DFT results

We ran B2GP-PLYP-D3(BJ)//ωB97X-D3(BJ) on dissociative electron ionisation of an isolated GaCl3(NH3) molecule giving neutral GaCl2(NH3), Cl⁺ and 2 outgoing electrons (remark: not checked against measurements) and found that its thermochemical threshold energy at 0 K is 17.38 eV.